crystal & system & method & remark & Δφ$_{Bn}$ on switching P from pointing toward the electrode to pointing away from it [eV] \\
\hline
orthorhombic (Pca2_1) Hf$_{0.5}$Zr$_{0.5}$O$_2$(001) ferroelectric capacitor with Mo(110) electrodes at zero bias & 8 cation planes thick, ordered alloy, bcc Mo strained to fit the film, abrupt single-domain model, polarization counted from cubic fluorite, with W in place of the metal of the electrode's first plane at its top interface, at the bottom electrode & PBEsol with a finer k-mesh on r2SCAN+rVV10 geometries & the same calculation in r2SCAN+rVV10 missed its lab check; includes any change in the interface's bonding & -0.04 \\